First-principles data

formula; space group; functional; remark; formation enthalpy [eV per atom]
RbLi5H4At2; C222; HSE06; -; -0.61
Ga4AsBi3; R3m; SevenNet-l3i5 (machine-learned potential); -; -0.02
V4GaSnC2; P-6m2; PET-OMat-S (machine-learned potential); -; -0.45
Cs2I4InTl; P2/m, monoclinic; LDA; -; -1.26
As5B2In3; R3m, rhombohedral; LDA; -; 0.21
AlIn3Sb4; P-43m, cubic; PBEsol; -; -0.08
CdSnAsSb; Cc; r2SCAN+rVV10; doubtful: it includes the strain energy of another functional's geometry; -0.11
Cd3HgS3Se; P3m1; PET-OMAD-S+D3(BJ) (machine-learned potential); -; -0.51
Se3W; Imma, orthorhombic; MS0; -; 0.04
CdS2Sn; P4/mmm, tetragonal; HSE06; doubtful: it includes the strain energy of another functional's geometry; -0.44
CoInMoRh5; Pmmm, orthorhombic; PBEsol; -; -0.18
HfSSe3W; P3m1, trigonal; r2SCAN+rVV10; -; -1.00
CTaZr; P3m1, trigonal; r²SCAN; -; -0.67
Au2In2La; I4/mmm, tetragonal; vdW-DF3-opt2; -; -0.60
Ge2Pd2Si; Cm, monoclinic; PET-OMat-S (machine-learned potential); -; -0.22
BiCuO2; P63/mmc, hexagonal; r²SCAN; -; -0.91
HfWCS; P-6m2; PBEsol; -; -0.74
K4Ta3NbO12; Im-3m; r2SCAN+D3(BJ); -; -2.92
LiLa2NbO6; P21/c; r²SCAN; -; -3.32
BaCaO6SrW; I-4, tetragonal; WC; doubtful: it includes the strain energy of another functional's geometry; -2.87
Cd2Hg2Te5Zn; Imm2, orthorhombic; PBEsol; -; -0.28
Hg2SSe2TeZn2; Pmm2, orthorhombic; PBEsol; -; -0.38
AlGeInTe3; P3m1, trigonal; vdW-DF3-opt1; -; -0.24
AlPd2Pt; P4/mmm, tetragonal; HSE06; -; -0.72
Br2ClInTl; P1, triclinic; r²SCAN; -; -1.11
AlLaPt; P4/nmm; MACE-MPA-0 (machine-learned potential); -; -1.04
Hf3InN; Pm-3m, cubic; vdW-DF-cx; -; -0.90
At2Zn; I-42d, tetragonal; LAK; doubtful: it includes the strain energy of another functional's geometry; -0.84
RbClF2; R-3m; RPA@r2SCAN; -; -1.73
InSc8; I4/mmm, tetragonal; HSE06; -; -0.09
BaHfP2O8; P-3m1; r2SCAN+rVV10; doubtful: it includes the strain energy of another functional's geometry; -3.21
Fe2NNiZn; P4/mmm, tetragonal; SCAN; doubtful: it includes the strain energy of another functional's geometry; -0.16